Q: What does TASK give for an O vacancy with added 2 H near the interface of SiO2 on relaxed Si0.5Ge0.5(001) (in the amorphous SiO₂, 0.0 Å away from interface 1) (remark: one site in one model; one charge is only metastable; the passivant doesn't stay bonded at the defect; the same calculation in HSE06 missed its lab check)?
A: The transition level above valence band of Si0.5Ge0.5 (+2/+1) is -0.50 eV, the transition level above valence band of Si0.5Ge0.5 (+2/0) is -2.24 eV and the transition level above valence band of Si0.5Ge0.5 (+1/0) is -3.98 eV.